Computed values

Q: What does DFT-PBE give for Ru3PtPdNi (Pmm2, #25) (under biaxial strain of +2% in the (001) plane, other dimensions fixed)?
A: The mean distance to the nearest neighbour is 2.575 Å, the shortest distance from Pd to its first shell of neighbours is 2.611 Å and the longest distance from Pd to its first shell of neighbours is 2.784 Å.

Q: What does PBE+D3(BJ) give for CrO3 (Ama2) (+1.6% biaxial strain in the (010) plane, other dimensions held)?
A: The mean distance to the nearest neighbour is 1.627 Å, the shortest distance from Cr to its first shell of neighbours is 1.581 Å and the longest distance from Cr to its first shell of neighbours is 1.761 Å.

Task: estimate the DFT-PBEsol result for In3ScO6 (R3) (on the lattice of Y3ScO6).
Answer: mean distance to the nearest neighbour 2.168 Å and mean distance from the In site to its 6 nearest neighbours 2.255 Å

Task: estimate the DFT-r2SCAN result for alpha-magnesium antimonide (same cell size and shape as Mg3Bi2).
Answer: mean distance to the nearest neighbour 2.934 Å and mean distance from the Sb site to its 7 nearest neighbours 3.024 Å

Q: What does DFT-PBEsol give for AlGaO3 (R3c, #161) (under biaxial strain of +2% in the (11-20) plane, other dimensions fixed)?
A: The mean distance to the nearest neighbour is 1.906 Å, the shortest distance from Ga to its first shell of neighbours is 1.929 Å and the longest distance from Ga to its first shell of neighbours is 2.134 Å.

Q: What does DFT-PBEsol give for TiTa2Al9 (Fmmm) (+1.5% biaxial strain in the (001) plane, other dimensions held)?
A: The mean distance to the nearest neighbour is 2.696 Å, the shortest distance from Ti to its first shell of neighbours is 2.675 Å and the longest distance from Ti to its first shell of neighbours is 2.896 Å.

Task: estimate the DFT-PBE result for ordered Zr0.5Ti0.5Ge (Amm2, #38) (under uniaxial strain of +1.5% in the [100] direction, other dimensions fixed).
Answer: mean distance to the nearest neighbour 2.688 Å, shortest distance from Ge to its first shell of neighbours 2.652 Å and longest distance from Ge to its first shell of neighbours 3.262 Å

Task: estimate the DFT (LDA) result for ordered MgSn0.5Ge0.5O3 (R3, #146) (same cell size and shape as Mg2TiGeO6).
Answer: mean distance to the nearest neighbour 1.912 Å and mean distance from the Sn site to its 6 nearest neighbours 2.041 Å

Q: What does DFT-PBEsol give for cubic perovskite KMnF3 (Pm-3m) (on the lattice of RbMnF3)?
A: The mean distance to the nearest neighbour is 2.278 Å and the mean distance from the K site to its 12 nearest neighbours is 2.975 Å.

Q: What does DFT-PBEsol give for rutile-type ZrO2 (P42/mnm) (+1% biaxial strain in the (001) plane, other dimensions held)?
A: The mean distance to the nearest neighbour is 2.107 Å, the shortest distance from O to its first shell of neighbours is 2.107 Å and the longest distance from O to its first shell of neighbours is 2.120 Å.

Task: estimate the DFT-PBE result for HgGeAsBi (R3m, #160) (same cell size and shape as HgGeSbBi).
Answer: mean distance to the nearest neighbour 2.750 Å and mean distance from the As site to its 4 nearest neighbours 2.740 Å

Task: estimate the DFT-PBE result for ZrBrCl (P4/nmm, #129) (same cell size and shape as TiBrCl).
Answer: mean distance to the nearest neighbour 2.772 Å and mean distance from the Zr site to its 8 nearest neighbours 2.805 Å

Q: What does DFT-PBE give for ordered Hg0.5Zn0.5Se (P63mc, #186) (same cell size and shape as HgZnS2)?
A: The mean distance to the nearest neighbour is 2.425 Å and the mean distance from the Se site to its 4 nearest neighbours is 2.485 Å.

Task: estimate the DFT-PBE result for HfSiCSn (P3m1, #156) (same cell size and shape as GeSiCSn).
Answer: mean distance to the nearest neighbour 2.166 Å and mean distance from the Hf site to its first shell of neighbours 2.465 Å

Task: estimate the DFT-PBEsol result for PrCuAl3 (I4mm, #107) (+0.75% [110]/[001] shear strain).
Answer: mean distance to the nearest neighbour 2.540 Å, shortest distance from Pr to its first shell of neighbours 3.104 Å and longest distance from Pr to its first shell of neighbours 3.394 Å

Q: What does DFT-PBEsol give for MgGeZn2O4 (Cm, #8) (same cell size and shape as MgCdZn2O4)?
A: The mean distance to the nearest neighbour is 1.970 Å and the mean distance from the Ge site to its 4 nearest neighbours is 2.189 Å.